Simulation summary

AuIn2 (C1) with In richness of 1 by PBE => mean work function 3.95 eV, spread of the work function 8 meV, mean surface stress 0.322 N/m
RhMg (B2) with Mg richness of 0.8 by PBE => mean work function 3.08 eV, spread of the work function 0 meV, mean surface stress -0.347 N/m
TiN (B1) at N richness 0.98 by PBE => mean work function 4.13 eV, mean surface stress 0.377 N/m